DFT results

We ran PBEsol on Li₂InPb (space group #225) (under biaxial strain of +3% in the (001) plane) and found that its volume is 21 Å³ per atom.
We ran PET-OMat-S (machine-learned potential) on InGa₂Al₂P₅ (space group #160) and found that its volume is 22 Å³ per atom.
We ran LDA on Li₂HfMoO₆ (space group #148) and found that its volume is 10 Å³ per atom.
We ran PBEsol on Al₆AsSb₅ (space group #6) and found that its volume is 28 Å³ per atom.